Simulation summary

formula; space group; system; functional; remark; ε(−3/−4) − Ev [eV]; Ec − ε(−3/−4) [eV]
monoclinic ZrO₂; #14; Ru_Zr defect, total magnetic moment 1 μB for q = -3 and 0 μB for q = -4, metastable configuration at q = -4; HISS; "one charge is never the lowest (negative U); it has rearranged away from the named sites; this method missed its lab check"; 5.96; 0.17